DFT results

Crystal & Space group & Case & Method & Computed VBM–CBM gap [eV] \\
\hline
(100) Ba2MgAsSb surface & Cmc2_1 & slab thickness = 4.7 Å & HSE06 & 1.45 \\